With LAK with a full core hole on r²SCAN geometries, we obtain for an O atom (neighbours Zn at 1.92 Å (which has 4 O), Zn at 1.99 Å (4 O), Zn at 2.13 Å (5 O), In at 2.18 Å (6 O)) in amorphous In-Ga-Zn oxide (In:Ga:Zn = 5:1:6) (defect-free, quenched sample 2, 1 eV broadening, energy scale calibrated to ZnO's measured peak) (remark: such values missed their lab check; a learned potential made the glass) an onset of the O K-edge absorption (where the cross-section reaches 0.25 Mb) of 531.76 eV, a centroid of the O K-edge absorption (over 528 to 548 eV) of 538.52 eV, a peak energy of the O K-edge absorption (1st of 3 peaks) of 533.9 eV, a peak energy of the O K-edge absorption (2nd of 3 peaks) of 537.4 eV and a peak energy of the O K-edge absorption (3rd of 3 peaks) of 540.3 eV. With RPBE, we obtain for a Ge dangling bond (backed by two Ge and one O) near the interface of Al2O3 on Ge(001) (0.3 Å into the Ge from interface 2, the lower (001) face of Ge against Al2O3, total charge 0, reaction: Ge• + HF → Ge-F + H) (remark: one path at one site in one model; the released atom ends up bonded, not free; a doubtful saddle; no saddle lies above both ends; not checked against measurements) an energy of the transition state relative to the neutral dangling bond alone and HF in the gas of 0.71 eV. With transition-state theory on rev-vdW-DF2//r²SCAN+rVV10, we obtain for the reaction Ru(dmbd)(CO)3 → Ru(dmbd)(CO)2* + CO* (Ru(dmbd)(CO)3 = tricarbonyl(2,3-dimethylbutadiene)ruthenium) at a full inhibitor layer of butanethiol (bound by BuSH → C4H9S* + ½ H2; 6.1 per nm²), less one molecule per cell, on clean Cu(111) surface (surface cell area 1.48 nm², p = 10 Pa) (remark: not checked against measurements; a higher saddle may lie on the way; from a constrained structure, not a true saddle; the inhibitors move aside, over an unknown barrier; the top may be a constrained point on the way into the layer; with estimated vibrations) a Arrhenius activation energy of the reaction from the adsorbed state (250 °C) of 2.96 eV, a log10 of the rate constant of the reaction from the adsorbed state in s⁻¹ (250 °C) of -17.5, a log10 of the reverse rate constant in s⁻¹ (250 °C) of 0.3 and a log10 of the forward rate per site in s⁻¹, ignoring the reverse reaction (250 °C) of -27.9. With B3LYP-D4/C-PCM, we obtain for the third intermediate in the aqueous cleavage of the Si-N bond of Si(NH2)3-N(CH3)SiH3 (a cluster model of SiCN) by HF2⁻ (3 further explicit waters, etchant at 1 mol/L, associative path; at this point: adduct) a Si-N distance (bond to the leaving group) of 2.102 Å, a Si-F distance (new bond) of 1.725 Å and an angle between the new bond and the bond to the leaving group of 177 degrees. With PBE0-D3(BJ) on r²SCAN+rVV10 geometries, we obtain for the reaction Si-CH3 + NH3 → Si-NH2 + CH4 of one molecule with one Si-CH3 bond in hydrogenated amorphous silicon carbonitride (SiCN:H) with 39% H (modelled as Si36N22C28H54) (mean over 3 typical bonds) (remark: barely checked against measurements; the glass is a bond-switching model; probably about 0.2 eV too low, to judge by coupled cluster on molecules) a transition-state energy (relative to the free gas and the empty glass) of 2.17 eV. With transition-state theory on optB88-vdW//r²SCAN+rVV10 (no better than guessing on published processes), we obtain for the initial uptake of tricarbonyl(cycloheptatriene)molybdenum after the inhibitor aniline (100 Pa; a full layer wherever it stays) on pristine Mo(110) compared with an amorphous Si3N4 surface carrying 4.3 NH2 and 4.3 NH groups per nm² (10 Pa precursor partial pressure) (remark: r2SCAN+rVV10 missed its lab check on sticking probabilities; first steps on ideal surfaces, not a film's selectivity; one patch of a glass that a learned potential made; the slab has a lower form; this approach missed its lab check on selectivity; uptake on Mo(110) is rough) a log10 of the uptake rate on Mo(110) over that on Si3N4 (150 °C) of -10.6, a log10 of the uptake rate on Mo(110) over that on Si3N4 (250 °C) of -9.1 and a log10 of the uptake rate on Mo(110) over that on Si3N4 (350 °C) of -8.5. With RPBE ΔSCF on r²SCAN+rVV10 geometries, we obtain for a surface Si atom (bonded to 3 Co and Si, and to C of the adsorbate; level with the adsorbate-free surface's top heavy atom; one of 2 alike) beside intact adsorbed C2H2 on clean CoSi2(111) with the surface stacking sequence Si/Co/Si (surface concentration Γ = 0.91 nm⁻²) (remark: its lab check passed, but had no case like this) a core-level Si 2p3/2 binding energy (from the Fermi level, calibrated to one measured line) of 99.11 eV and a core-level Si 2p3/2 binding-energy shift (relative to the substrate's own line) of -0.39 eV. With scalar-relativistic r²SCAN, we obtain for an isolated neutral Cl–Xe atom pair (lowest electronic state found, unrestricted calculation) a net number of unpaired spins (2.2 Å apart) of 1, a net number of unpaired spins (2.4 Å apart) of 1, a net number of unpaired spins (2.6 Å apart) of 1 and a net number of unpaired spins (2.8 Å apart) of 1. With HSE06 on r²SCAN+rVV10 geometries, we obtain for a free-standing (001) film of 8 cation layers cut from monoclinic (P21/c) HfO2 (with 2 × (O replaced by 2 F) on each face per 26 Å² cell) (remark: this method missed its lab check; the k-mesh can miss a band edge) an ionisation energy (from the bulk band edge, mean of both faces) of 10.33 eV. With r2SCAN meta-GGA, we obtain for an H atom (neighbours Ga at 1.57 Å (which has 3 O), In at 2.06 Å (5 O); nearest O at 2.49 and 2.55 Å) at interstitial H (charge -1; as H on metal; nearest metals Ga at 1.6 Å, In at 2.1 Å, In at 2.7 Å, Zn at 3.3 Å and In at 3.4 Å) in a-InGaZnO4 (remark: such values missed their lab check, which had only other elements; a learned potential made the glass; usually not the lowest form at this charge) a quadrupole coupling C_Q of ²H of 0.083 MHz and a field-gradient asymmetry η of 0.25. With r²SCAN+rVV10, we obtain for one Co atom on free-standing monolayer 1H-WS2 with a vacancy of one W and three of its S neighbours (cut from the upper face) (remark: not checked against measurements; leaving the opening costs more) a barrier to pass through the sheet from where it lands (from above) of 0.02 eV and a barrier to pass through the sheet from where it lands (from below) of 0.04 eV. With r2SCAN meta-GGA, we obtain for cleavage on the (11-20) plane of GeTe (space group R3m, No. 160) (polar rhombohedral structure, cut between atomic planes 2.09 Å apart, with Ge and Te outermost on both sides) (remark: not checked against measurements) a relaxed work of separation (both faces together, in the 1×1 cell) of 0.711 J/m², a rigid work of separation (both faces together, unrelaxed) of 1.114 J/m², a peak traction (in rigid separation) of 7.48 GPa, an opening at the peak traction of 0.6 Å and a rigid work of separation per broken bond of 0.46 eV. With scalar-relativistic Hartree-Fock, we obtain for an isolated pair of neutral N and Sc atoms (lowest electronic state found, relative to the separate atoms) (remark: not checked against measurements) an interaction energy (0.9 Å apart) of 38.90 eV, an interaction energy (1 Å apart) of 22.76 eV, an interaction energy (1.1 Å apart) of 13.61 eV, an interaction energy (1.2 Å apart) of 7.960 eV, an interaction energy (1.3 Å apart) of 4.610 eV and an interaction energy (1.4 Å apart) of 2.527 eV. Calculations on the reaction Mo(CO)6 → Mo(CO)5* + CO on a-Si2N2O with mixed termination (1.7 NH2 + 3.4 OH + 3.4 NH per nm²) (cell footprint 1.18 nm²) with optB88-vdW//r²SCAN+rVV10 (remark: not checked against measurements; its edge-sharing tetrahedra may be unusually reactive; one patch of a glass that a learned potential made; the slab has a lower form) yield a reaction energy (from the separated reactants to the adsorbed products) of -0.01 eV, a reaction energy (from the separated reactants to the separated products) of 0.19 eV and a desorption energy of the gaseous product of 0.20 eV. Calculations on the decomposition of chemisorbed or physisorbed AlH2(CH3) to surface-bound AlH(CH3) and H on Al/Ni-terminated NiAl(110) with optB88-vdW//rev-vdW-DF2 (remark: the same calculation in rev-vdW-DF2 missed its lab check) yield an activation barrier from the adsorbed reactant of 0.10 eV and an energy of the transition state relative to the gas-phase reactant of -1.97 eV. Calculations on Cl substituting for Se in free-standing monolayer 1T-PtSe2 with HSE06 hybrid DFT (remark: such sites, shapes and spins missed their lab check) yield a net spin moment (charge +1) of 0.0 μB, a distance from the Cl atom to its nearest neighbour, Pt (charge +1) of 2.53 Å, a Bader charge of the Cl atom (charge +1) of -0.38 e, a net spin moment (charge 0) of 1 μB, a distance from the Cl atom to its nearest neighbour, Pt (charge 0) of 2.46 Å and a Bader charge of the Cl atom (charge 0) of -0.41 e.